Compound & System & Method & Remark & Segregation energy E$_{seg}$ relative to the slab centre (negative = favourable) [eV per Al] \\
\hline
a free-standing (101) film of 6 cation layers cut from tetragonal (P42/nmc) ZrO2 & indexed on a 3.6 × 3.6 × 5.2 Å cell, bare, doped with 1 Al for Zr and 1 F for O per 45 Å² cell, dopants in the outermost cation layer & one-shot HSE06 on r²SCAN+rVV10 orbitals and geometries & the same calculation in r2SCAN+rVV10 missed its lab check & -1.067 \\